Computed values

HfTa₂WC₄ (Pmm2)
functional: r2SCAN+SOC
calculated band gap: 0.00 eV